{"formula": "Ni₂VZn", "sg": "P4/mmm", "case": "Al substitutional on Zn (Al_Zn), 1 in 8", "xc": "PET-OMat-S (machine-learned potential)", "substitution energy [eV]": -0.7}
{"formula": "S₂Zr(001) surface", "sg": "Fd-3m", "case": "5.1 Å film", "xc": "MS-B86bl", "remark": "doubtful: it includes the strain energy of another functional's geometry", "surface energy γ [J m⁻²]": 0.4}
{"formula": "In₂Rh(111) surface", "sg": "Fm-3m", "case": "3.6 Å film", "xc": "PBEsol+DMFT", "largest long-lived d-shell local moment in the paramagnetic state [Bohr magnetons]": 0.042, "instantaneous d-shell moment (maximum over sites) [Bohr magnetons]": 1.104, "m*/m_band": 1.058}
{"formula": "Ba2LuWO6", "sg": "Fm-3m", "xc": "HSE", "density of states N(E) averaged over approximately EF ± 0.4 eV [states/eV per atom]": 0.262}